Computed values

Within DFT (r2SCAN), Y8CuAl2 (space group C2/m, #12) is found to have a minimum Y–Cu interatomic distance of 2.89 angstrom and a minimum Y–Al interatomic distance of 3.08 angstrom.
Within r2SCAN+U, Li3Fe4CrO8 (space group C2/m, #12) is found to have a minimum Cr–O interatomic distance of 2.02 angstrom, a minimum Fe–O interatomic distance of 2.04 angstrom and a minimum Li–O interatomic distance of 2.14 angstrom.
Within r2SCAN+rVV10, AgAlBr3Cl (space group P1, #1) is found to have a minimum Al–Cl interatomic distance of 2.15 angstrom, a minimum Al–Br interatomic distance of 2.31 angstrom and a minimum Ag–Cl interatomic distance of 2.62 angstrom.
Within DFT (r2SCAN), CaMn2Si2 (space group I4/mmm, #139) is found to have a Si–Si nearest-neighbor distance of 2.42 angstrom, a minimum Mn–Si interatomic distance of 2.48 angstrom and a minimum Ca–Si interatomic distance of 3.14 angstrom.